Computed values

ThIr2 (Fd-3m) | r2SCAN | imaginary part of the dielectric constant due to interband transitions at 3 eV: 21 | imaginary part of the dielectric constant due to interband transitions at 5 eV: 12
orthorhombic GaTa (Cmcm) | r2SCAN | imaginary part of the dielectric constant due to interband transitions at 0.5 eV: 54 | imaginary part of the dielectric constant due to interband transitions at 0.75 eV: 44 | imaginary part of the dielectric constant due to interband transitions at 1 eV: 35 | imaginary part of the dielectric constant due to interband transitions at 1.25 eV: 30 | imaginary part of the dielectric constant due to interband transitions at 1.5 eV: 25 | imaginary part of the dielectric constant due to interband transitions at 2 eV: 20